DFT results

NiPrGe2 (Cmcm) by r²SCAN => superconducting temperature at other mu star without 4f moments (0.10) 0.67 K, superconducting temperature at other mu star without 4f moments (0.16) 0.00 K
CaCu5-type Pt5Nd by r²SCAN => superconducting temperature at other mu star without 4f moments (0.10) 1.2 K, superconducting temperature at other mu star without 4f moments (0.16) 0.36 K
CoTbSi2 (Cmcm) by r²SCAN => superconducting temperature at other mu star without 4f moments (0.10) 2.0 K, superconducting temperature at other mu star without 4f moments (0.16) 0.55 K